Computed values

At the DFT-PBEsol level, Sn6Cu5Pt (#12) ((001) biaxial strain, ε∥ = +3%, ε⊥ = 0) shows a density of states N(E) averaged over approximately EF ± 0.4 eV of 0.362 states/eV per atom, a strain energy of 19.90 meV atom⁻¹ and a mean in-plane stress σ∥ (positive = tensile) of 5.575 GPa.
According to DFT-PBE, Sn6Cu5Au (#12) (+1.5% axial strain in the [100] direction) has a density of states N(E) averaged over approximately EF ± 0.4 eV of 0.360 states/eV per atom, a strain energy of 1.057 meV atom⁻¹ and a tension-positive uniaxial stress of 0.904 GPa.
According to LAK, VTaNb2N4 (P-6m2) (P-6m2 order with 9% unlike pairs) has a density of states N(E) averaged over approximately EF ± 0.4 eV of 0.109 states/eV per atom.
According to rVV10, Zn5Ge3O8 (#8) has a density of states N(E) averaged over approximately EF ± 0.4 eV of 0.062 states/eV per atom.